Computed values

## cobalt impurity at the CSL Σ9 (114)[1-10] symmetric tilt boundary in fcc copper, one Cu atom replaced by solute per 1.08 nm² of GB, 3.6 Å from the boundary plane
DFT (r2SCAN) results
remark: this method missed its lab check
segregation energy from a substitutional site in bulk Cu (negative if bound): 0.00 eV